Calculated properties

## Ca2Ta2O7(110)/SiC(110) [F-43m]
r²SCAN+rVV10 results
W_sep: 1.28 J/m2
shortest interatomic distance across the interface: 1.68 Å
interfacial dipole: -1.51 eV

## ScB2(10-11)/Cu(111), fit 4
r²SCAN+rVV10 results
W_sep: 3.08 J/m2
shortest interatomic distance across the interface: 2.17 Å
ΔΦ (ScB2 relative to Cu): -1.14 eV

## PbBrF(001)/MgO(100)
r²SCAN+rVV10 results
W_sep: 0.296 J/m2
shortest interatomic distance across the interface: 3.12 Å
interfacial dipole: 0.00997 eV

## MgO(100)/InS(010)
r²SCAN+rVV10 results
W_sep: 0.330 J/m2
shortest interatomic distance across the interface: 2.86 Å
interfacial dipole: -0.208 eV

## BaTe3(001)/TiNiSn(100)
r²SCAN+rVV10 results
W_sep: 1.68 J/m2
shortest interatomic distance across the interface: 2.47 Å
interfacial dipole: 0.693 eV

## P-4m2 AlInP2(112) [zincblende (110)] on Pnma YScO3(100), fit 3
r²SCAN+rVV10 results
W_sep: 1.64 J/m2
shortest interatomic distance across the interface: 1.80 Å
interfacial dipole: 1.37 eV

## LiCl(100)/AlGaN2(010) [wurtzite (10-10)]
r²SCAN+rVV10 results
W_sep: 0.773 J/m2
shortest interatomic distance across the interface: 1.92 Å
interfacial dipole: -0.886 eV

## KErTe2(0001)/RbTmO2(0001), fit 4
r²SCAN+rVV10 results
W_sep: 1.05 J/m2
shortest interatomic distance across the interface: 2.52 Å
interfacial dipole: 1.13 eV